Calculated properties

The (100) surface of Hf2Ni [I4/mcm] (9.5 Å film) was studied in hybrid DFT (HSE06) (remark: doubtful: it includes the strain energy of another functional's geometry), where its surface energy γ equals 2.2 J/m^2.
Within OFR2, ordered Mg0.6Hg0.4Se [I-4m2] is found to have a theoretical largest energy gap near the Fermi level of 0.730 eV and a theoretical energy gap between occupied and unoccupied states of 0.730 eV.
A (001)-oriented surface of BaRh4Sn6 [I-42m] (4.8 Å thick layer) was studied in optB88-vdW (remark: doubtful: it includes the strain energy of another functional's geometry), where its surface energy γ equals 1.0 J/m^2.
Within OFR2, Pt2NiPdAu2Ga2 [P4mm] is found to have a density of states within about 0.4 eV of the Fermi energy of 0.330 states/eV per atom.